DFT results

1. YSn3 (Pm-3m), (111) surface, 8.0 Å film: DFT (PBE) (remark: doubtful: it includes the strain energy of another functional's geometry) specific surface energy 0.3 J m⁻²
2. ordered Hf₀.₅Ti₀.₅GeTe₄ (Cm), V_Ge× center (next to 3 Te and 1 Ti), 36-atom cell, from the pure elements: rVV10 energy of formation 1.3 eV
3. Ba₂PbTi₃O₉ (P3m1): DFT (PBE) formation energy per atom -2.8 eV per atom
4. NbMo₅(010) slab (Cmmm), 13.3 Å film: DFT (PBEsol) average DOS within approximately ±0.2 eV of the Fermi level 0.701 states/eV per atom